Calculated properties

formula, symmetry, case, functional, result
ruthenium silver oxide (RuAgO4), P-1, -, r2SCAN, electronic DOS in a window of about ±0.4 eV centered on the Fermi energy 0.440 states/eV per atom
AgCu3Ni2Sn2, R-3m, "(11-20) surface, 6.4 Å film", MACE-MPA-0 (machine-learned potential), specific surface energy 0.89 J m-2